When PbGe3Si14C2 (Pm) is calculated with r2SCAN, the energy relative to the composition-weighted average of Ge2Si7C and Pb2Si7C in their R3m forms is 41.22 meV/atom. When Pb3GeSi14C2 (Pm) is calculated with HSE06 (remark: doubtful: it includes the strain energy of another functional's geometry), the energy relative to the composition-weighted average of Ge2Si7C and Pb2Si7C in their R3m forms is 28.78 meV/atom.